crystal; symmetry; system; method; mean atomic volume [Å3/atom]
Ba2FePbS6; P4/mmm; -; LDA; 23.5
CrFe2Ni5; I4/mmm; -2% isotropic strain within the (001) plane; MEAM (force field); 11.1
Pd2Cd; C2/m; -; r²SCAN+SOC; 16.2
CaHfO3 (calcium hafnate); R-3; -; LDA; 12.9
Y5O7; C2/m; +4.5% uniaxial strain parallel to [010]; PBEsol; 13.7
Zn4SSe2Te; Pmm2; -; PBEsol; 22.8
Sr2AuHg3; Imm2; -; r²SCAN; 28.0
Na3MoO4; I-42m; -; PBEsol; 15.0